Simulation summary

AgZn (space group P4/mmm), starting from the P4/mmm structure | rSCAN | theoretical energy band gap: 0.00 eV; vs experiment: AgZn (phase not stated): band gap 0 eV (metallic, no gap)